Simulation summary

[PET-MAD-S 1.6 (machine-learned potential)] SnSi4C5 [R3m]: energy of formation = 0.0 eV per atom